## AgZnInSe3 (Cm), point defect Zn_Ag, in the growth that favours it most
r2SCAN+rVV10 with HSE06 band edges results
formation energy with Fermi level at valence band top (charge +1): -0.26 eV
formation energy with Fermi level at valence band top (charge 0): 0.68 eV

## MoP(10-10) surface (P-6m2), P termination above Mo
r²SCAN results
work function: 5.38 eV

## Y3InO6(10-11) surface (R-3), half a layer of In termination above YO, from the bulk band edges
r²SCAN results
electron affinity: 1.66 eV

## Mg8B5N10I (Imma), N on B's site, site 8h at 0 0.04 0.65, in the growth that favours it most
r2SCAN with HSE06 band edges results
remark: further charges may be stable
formation energy with Fermi level at valence band top (charge +2): 0.26 eV
formation energy with Fermi level at valence band top (charge +1): 1.96 eV
formation energy with Fermi level at valence band top (charge 0): 3.97 eV

## CuTiPSe5 (P-1), point defect Mg_Cu, site 2i at 0.04 0.35 0.37
r2SCAN+rVV10 with HSE06 band edges results
emission width at 300 K (electron capture at charge +1): 0.22 eV

## theta-Al2O3, V_O–N_O center
HSE06 results
transition level above valence band (+1/-1): 3.97 eV
transition level below conduction band (+1/-1): 2.60 eV

## CaPt2Si2(101) surface (P4/nmm), PtSi termination above PtSi and PtSi
r²SCAN results
work function: 5.05 eV

## ZrCl (R-3m)
r2SCAN+rVV10 results
exfoliation energy: 16.9 meV/Å²
exfoliation energy: 43 meV/atom
layer states at Fermi level: 0.23 per eV per atom
layer band overlap: 0.21 eV
layer work function: 3.80 eV

## InGaZnO4 (P2/m), V_Ga–W_In center, an ordered alloy
HSE06 results
remark: W_In–v_Ga(0) can rearrange into a lower defect; W_In–v_Ga can rearrange into a lower defect
net spin moment (charge 0): 0 μB

## YCu2O4(110) surface (I41/a), O termination above 2 Cu, from the bulk band edges
r²SCAN results
electron affinity: 5.31 eV

## As2Se2S (C2/m), S on As's site, site 4i at 0.11 0 0.42
HSE06 results
remark: further charges may be stable
transition level above valence band (+1/-1): 0.27 eV
transition level below conduction band (+1/-1): 0.84 eV
transition level above valence band (-1/-3): 0.80 eV
transition level below conduction band (-1/-3): 0.31 eV

## BaMg2Bi2 (P-3m1), K on Ba's site, in the growth that favours it most
r2SCAN+rVV10 with HSE06 band edges results
formation energy with Fermi level in mid gap: -0.16 eV